Within mTASK, the (110) facet of Ti4InGa (C2/m) (film thickness 11.4 Å) is found to have a computed band gap of 0.00 eV.
Within DSH, BeZnTe2 (P3m1) is found to have a computed largest spacing between adjacent energy levels near the Fermi level of 2.928 eV and a computed gap between the highest occupied and lowest unoccupied levels of 2.928 eV.